{"formula": "trigonal W2S3Se", "sg": "P3m1", "case": "neutral S_W (next to 6 S), periodic cell with 24 atoms", "xc": "DFT-LDA", "remark": "doubtful", "total spin moment per cell [Bohr magnetons]": 0.112, "highest spin magnetic moment among all atomic sites [Bohr magnetons]": 0.017}
{"formula": "monoclinic Na2CoSnO4", "sg": "C2/m", "case": "neutral V_Sn, periodic cell with 32 atoms", "xc": "r²SCAN+rVV10", "total spin moment per cell [Bohr magnetons]": 16, "highest spin magnetic moment among all atomic sites [Bohr magnetons]": 2.826}
{"formula": "α-vanadia", "sg": "Pmmn", "case": "N_O (1-fold site), 5% N substitution", "xc": "PBE+D3(BJ)", "total spin moment per cell [Bohr magnetons]": 1, "highest spin magnetic moment among all atomic sites [Bohr magnetons]": 0.470}
{"formula": "monoclinic Ag2BiO3", "sg": "Pc", "case": "neutral V_Bi (site 2 of 2), periodic cell with 24 atoms", "xc": "GGA-PBE", "total spin moment per cell [Bohr magnetons]": 0.971, "highest spin magnetic moment among all atomic sites [Bohr magnetons]": 0.180}
{"formula": "wurtzite boron monophosphide", "case": "neutral V_B, periodic cell with 36 atoms", "xc": "PBE+D4", "remark": "doubtful: the moment doesn't fit the electron count, so bands are partly filled on this k-mesh", "total spin moment per cell [Bohr magnetons]": 0.704, "highest spin magnetic moment among all atomic sites [Bohr magnetons]": 0.290}
{"formula": "trigonal WMo3S4Te4", "sg": "P3m1", "case": "Re_Mo (site 1 of 3), 1 of 9 replaced", "xc": "HSE", "remark": "doubtful", "total spin moment per cell [Bohr magnetons]": 1.013}
{"formula": "eitelite Na2MgC2O6", "case": "Cl_O, 1 of 24 replaced", "xc": "r²SCAN", "total spin moment per cell [Bohr magnetons]": 1, "highest spin magnetic moment among all atomic sites [Bohr magnetons]": 0.180}
{"formula": "YGaSc4N6", "sg": "P2/m", "case": "neutral Sc vacancy (site 2 of 2), 24-atom cell", "xc": "GGA-PBE", "remark": "doubtful: the moment doesn't fit the electron count, so bands are partly filled on this k-mesh", "total spin moment per cell [Bohr magnetons]": 1.241, "highest spin magnetic moment among all atomic sites [Bohr magnetons]": 0.151}
{"formula": "monoclinic MgCdZnO3", "sg": "Cm", "case": "neutral V_Cd (site 1 of 2), periodic cell with 36 atoms", "xc": "PBE+D3", "total spin moment per cell [Bohr magnetons]": 2, "highest spin magnetic moment among all atomic sites [Bohr magnetons]": 0.411}
{"formula": "orthorhombic Ba4Ti2PtO10", "sg": "Cmce", "case": "neutral Li_i, periodic cell with 34 atoms", "xc": "r²SCAN+rVV10", "total spin moment per cell [Bohr magnetons]": 1, "highest spin magnetic moment among all atomic sites [Bohr magnetons]": 0.481}
{"formula": "chalcopyrite lithium indium ditelluride", "case": "neutral V_Li, periodic cell with 32 atoms", "xc": "GGA-PBEsol", "remark": "doubtful", "total spin moment per cell [Bohr magnetons]": 0.131, "highest spin magnetic moment among all atomic sites [Bohr magnetons]": 0.012}
{"formula": "monoclinic NaLiGe2Si2N6", "sg": "Cm", "case": "C_N (next to 2 Ge), 16.7% C substitution", "xc": "r²SCAN+rVV10", "total spin moment per cell [Bohr magnetons]": 1, "highest spin magnetic moment among all atomic sites [Bohr magnetons]": 0.394}
{"formula": "tetragonal ScGa2AlN4", "sg": "P-42m", "case": "C_N, 25% C substitution", "xc": "GGA-PBE", "total spin moment per cell [Bohr magnetons]": 1, "highest spin magnetic moment among all atomic sites [Bohr magnetons]": 0.223}
{"formula": "rhombohedral Cs2ZrBr3I3", "sg": "R3m", "case": "neutral V_Cs (site 2 of 2), periodic cell with 36 atoms", "xc": "DFT-LDA", "remark": "doubtful: the moment doesn't fit the electron count, so bands are partly filled on this k-mesh", "total spin moment per cell [Bohr magnetons]": 0.763, "highest spin magnetic moment among all atomic sites [Bohr magnetons]": 0.066}
{"formula": "monoclinic YSc4N5", "sg": "C2/m", "case": "neutral V_Sc (site 2 of 2), periodic cell with 30 atoms", "xc": "BLYP", "remark": "doubtful: the moment doesn't fit the electron count, so bands are partly filled on this k-mesh", "total spin moment per cell [Bohr magnetons]": 1.518, "highest spin magnetic moment among all atomic sites [Bohr magnetons]": 0.320}
{"formula": "Al3GaO6", "sg": "R3", "case": "Sn substituting for Al (site 2 of 3), 8.33% Sn", "xc": "GGA-PBEsol", "total spin moment per cell [Bohr magnetons]": 0.925, "highest spin magnetic moment among all atomic sites [Bohr magnetons]": 0.312}
{"formula": "cubic CoMgCr4O8", "sg": "F-43m", "case": "N_O (next to 1 Co and 3 Cr), 12.5% N substitution", "xc": "r²SCAN", "remark": "not the ground state", "total spin moment per cell [Bohr magnetons]": 14, "highest spin magnetic moment among all atomic sites [Bohr magnetons]": 2.899}
{"formula": "willemite-II trisilicon tetranitride", "case": "neutral V_N, periodic cell with 28 atoms", "xc": "mBJ", "total spin moment per cell [Bohr magnetons]": 1, "highest spin magnetic moment among all atomic sites [Bohr magnetons]": 0.103}
{"formula": "Ga5AlN6", "sg": "Cm", "case": "neutral Ga vacancy (site 2 of 5), 36-atom cell", "xc": "GGA-PBEsol", "remark": "doubtful", "total spin moment per cell [Bohr magnetons]": 3}
{"formula": "trigonal In4Se3S", "sg": "P3m1", "case": "I_S, 1 of 4 replaced", "xc": "PBE+D3(BJ)", "remark": "doubtful", "total spin moment per cell [Bohr magnetons]": 0.112, "highest spin magnetic moment among all atomic sites [Bohr magnetons]": 0.006}
{"formula": "cubic dimagnesium germanide", "case": "neutral B_i, periodic cell with 24 atoms", "xc": "r²SCAN", "remark": "doubtful", "total spin moment per cell [Bohr magnetons]": 0.036, "highest spin magnetic moment among all atomic sites [Bohr magnetons]": 0.010}
{"formula": "BN", "case": "Ge substituting for B in a sheet, 1 in 16", "xc": "RPBE", "total spin moment per cell [Bohr magnetons]": 1, "highest spin magnetic moment among all atomic sites [Bohr magnetons]": 0.580}
{"formula": "Pb2ZrTiO6", "sg": "Pmm2", "case": "In substituting for Pb, 1 in 6", "xc": "r²SCAN+rVV10", "total spin moment per cell [Bohr magnetons]": 1, "highest spin magnetic moment among all atomic sites [Bohr magnetons]": 0.158}
{"formula": "InGaSSe", "sg": "P3m1", "case": "Br substituting for S (next to 3 In), 1 in 8", "xc": "revPBE+D3(BJ)", "remark": "doubtful", "total spin moment per cell [Bohr magnetons]": 0.000, "highest spin magnetic moment among all atomic sites [Bohr magnetons]": 0.000}
{"formula": "orthorhombic perovskite lanthanum chromium oxide", "case": "N_O (site 2 of 2), 4.17% N substitution", "xc": "DFT-LDA", "remark": "not the ground state", "total spin moment per cell [Bohr magnetons]": 22.95, "highest spin magnetic moment among all atomic sites [Bohr magnetons]": 2.146}
{"formula": "rhombohedral Mg2Zn3S5", "sg": "R3m", "case": "In_Mg (site 2 of 2), 1 of 8 replaced", "xc": "AM05", "remark": "doubtful: the moment doesn't fit the electron count, so bands are partly filled on this k-mesh", "total spin moment per cell [Bohr magnetons]": 0.556, "highest spin magnetic moment among all atomic sites [Bohr magnetons]": 0.189}
{"formula": "tetragonal MnCoPt3Ni3", "sg": "P-4m2", "case": "neutral Pt_Ni (next to 2 Co, 2 Mn, 2 Ni and 6 Pt), periodic cell with 32 atoms", "xc": "DFT-LDA", "remark": "doubtful", "total spin moment per cell [Bohr magnetons]": 1.449}
{"formula": "AuSbV2O7", "sg": "C2", "case": "Ti substituting for V, 16.7% Ti", "xc": "PW91+U", "total spin moment per cell [Bohr magnetons]": 0.969, "highest spin magnetic moment among all atomic sites [Bohr magnetons]": 0.190}
{"formula": "In2AlN3", "sg": "Cmc21", "case": "neutral Al vacancy, 24-atom cell", "xc": "r²SCAN", "total spin moment per cell [Bohr magnetons]": 3, "highest spin magnetic moment among all atomic sites [Bohr magnetons]": 0.541}
{"formula": "orthorhombic distrontium titanate", "sg": "Immm", "case": "neutral V_Sr, (100)-oriented, in-plane biaxial strain of -0.75%, supercell size 35 atoms", "xc": "r²SCAN", "total spin moment per cell [Bohr magnetons]": 2, "highest spin magnetic moment among all atomic sites [Bohr magnetons]": 0.656}
{"formula": "trigonal HfSnS4", "sg": "P3m1", "case": "P_S (site 3 of 4), 1 of 16 replaced", "xc": "HSEsol", "remark": "doubtful: a missing or small moment may come from starting with too little spin, or none", "total spin moment per cell [Bohr magnetons]": 0.000, "highest spin magnetic moment among all atomic sites [Bohr magnetons]": 0.000}
{"formula": "KRbAu2", "sg": "Fm-3m", "case": "neutral Au vacancy, 32-atom cell", "xc": "PBE+D3", "remark": "doubtful", "total spin moment per cell [Bohr magnetons]": 0.149, "highest spin magnetic moment among all atomic sites [Bohr magnetons]": 0.012}